Computed values

At the HSE06 level, nitrogen substituting for oxygen together with added hydrogen near the amorphous HfO2/amorphous In3GaZn2O8 interface (at a depth of 2.6 Å in amorphous In3GaZn2O8 from interface 1) (remark: one site in one model; a metastable level; the glass itself may hold the carrier; the passivant doesn't stay bonded at the defect; includes a wider rearrangement of the stack; this method missed its lab check) shows a defect level (+4/+3) above EV of a-In3GaZn2O8 of 1.51 eV and a defect level (+3/+2) above EV of a-In3GaZn2O8 of 1.37 eV.